* Mo3Al in Pm-3n, Cr3Si-type structure, in tension along [110], other stresses relaxed: r²SCAN stored elastic energy at 15% elongation 233.2 meV per atom, stored elastic energy at 17.5% elongation 298.1 meV per atom, stored elastic energy at 20% elongation 365.0 meV per atom, stored elastic energy at 22.5% elongation 432.6 meV per atom, stored elastic energy at 25% elongation 499.6 meV per atom, stored elastic energy at 27.5% elongation 565.0 meV per atom
* a-InGaZnO (In:Ga:Zn = 4:1:1), O atom (bonded to 2 In and 1 Ga at 1.86 to 2.17 Å), melt-quench model no. 7, without defects: r2SCAN with semicore states (remark: such values missed their lab check; a learned potential made the glass) ¹⁷O quadrupolar coupling constant C_Q 5.72 MHz
* monoclinic ZrO2, zirconium-site chromium (Cr_Zr), charge 0, spin 1, about C1 symmetry, nucleus: Cr with 6 O at 1.79 to 2.33 Å, part of the defect and with the most spin: r2SCAN on HSE06 geometries (remark: transition-metal guests' couplings missed their lab check; the orbital term is left out, and may be large; in a test radical the isotropic part was over 25% off the all-electron value) anisotropic hyperfine constant b of ⁵³Cr (A∥ = a + 2b) -11.7 MHz
* AlN(0001) with 3/4 ML of F (1 ML = one per top-layer Al atom), Hf atom (bonded to 4 N, and to 2 F of the surface) of intact adsorbed Hf(NMe2)4, adsorbed at a surface density of 1.00 × 10¹⁴ per cm²: HSE06 ΔSCF on r2SCAN+rVV10 geometries (remark: not checked against measurements; the slab has an unscreened polarization field; partly dissociated, with a bond stretched by over 18%; a bond of the surface opens; less sure for a transition metal in a compound) ΔBE(Hf 4f7/2) vs. Hf bound to 4 N in Hf(NMe2)4(g) 2.07 eV
* cubic Sc2O3 in Ia-3, N on O's site, net spin 0 μB at charge +1 and 1 μB at charge 0: HSE (remark: a lower electronic state was found; the carrier changes its orbital on the way; one vibration describes it poorly; such barriers missed their lab check, and real ones can be far lower) Marcus activation energy for electron capture by the defect in charge state +1 0.05 eV, classical hole capture barrier at charge 0 from the configuration coordinate diagram 0.08 eV, ΔE_b for h⁺ capture (Marcus), initial charge state 0 0.11 eV
* tetragonal TiSrO3, titanium-site ruthenium (Ru_Ti), charge +1, spin 3/2, about C1 symmetry, nucleus: Ti with 6 O at 1.87 to 2.04 Å, 3.93 Å from the atom with the most spin, mean of 3 alike: HSE (remark: some of the distortion may be the host's own) Voronoi spin population of the atom 0.001 electrons, l = 1 component of the spin population in the atom's PAW sphere -0.001 electrons
* (CH3C5H4)Pt(CH3)3 adsorbed on a bare Al(111) slab, molecularly adsorbed at 0.91 per nm²: r2SCAN+rVV10 (remark: at best metastable, as a reacted form is lower in r2SCAN+rVV10) surface preparation energy (distortion to the adsorption geometry) 0.00 eV, adsorbate distortion energy 0.01 eV, adsorbate-surface interaction energy E_int at the adsorbed geometry -0.62 eV, ΔE_c,nl on adsorption (nonlocal dispersion term) -0.39 eV
* 8-formula-unit SrZrO3 perovskite supercell with 2 Hf substituted for Zr, single stress-free SQS, space group P21/m, pseudocubic axes a ≤ b ≤ c, single-domain response at 0 K and constant strain: GGA-PBEsol (remark: the same calculation in r2SCAN+rVV10 missed its lab check; its force constants are noisier than usual) mean zero-frequency dielectric permittivity ε(0) 35.9, ε_s along a 37.4, static κ along the b axis 34.9, ε_c(0) 35.4
* a Si vacancy near the interface of SiO2 on 4H-SiC(11-20), 2.3 Å into the 4H-SiC from interface 1, at a site bonded to 4 C: r²SCAN (remark: one site in one model; the same calculation in HSE06 missed its lab check) effective electron correlation energy, U_eff, of the defect in charge state -3 0.58 eV
* single indium adatom on the (111) surface of TiN with a full monolayer of fluorine where the next nitrogen layer would be: transition-state theory on RPBE with r2SCAN+rVV10's prefactor (remark: the same calculation in r2SCAN+rVV10 missed its lab check on barriers; an idealized termination; only a scale, as the barrier is under 3 kT) adatom hop rate per path along the easy diffusion direction at 25 °C 1.6e+11 s⁻¹, adatom hop rate per path along the easy diffusion direction at 100 °C 2.4e+11 s⁻¹, adatom hop rate per path along the easy diffusion direction at 250 °C 3.8e+11 s⁻¹, adatom hop rate per path along the easy diffusion direction at 400 °C 4.9e+11 s⁻¹
* corundum (Al2O3), magnesium-magnesium pair (Mg_Al–Mg_Al), lowest formation energy configuration for each q: DD-r2SCAN (remark: the supercell may bias an open shell's anisotropy; not checked against measurements) rate of change of formation energy with (001) in-plane biaxial tensile strain at charge 0 -280 meV/%, dE_f/dε for uniaxial stress ∥ [100] (ε > 0 in tension, q = 0, min. over orientations) -138 meV/%, strain sensitivity of the defect formation energy under [100] uniaxial tensile stress, signed maximum over orientations (q = 0) -51 meV/%
* bare Pt(111) substrate, ordered monolayer of the carboxylic acid C19H38O2 (R-COOH → RCOO* + ½ H2, R = octadecyl), coverage 4.28 molecules nm⁻², 2 per surface cell: BEEF-vdW on rev-vdW-DF2 geometries (remark: not checked against measurements) reaction energy per molecule relative to the uncoated surface and gas-phase molecules (negative = favorable) -1.06 eV, substrate work function before coating 5.92 eV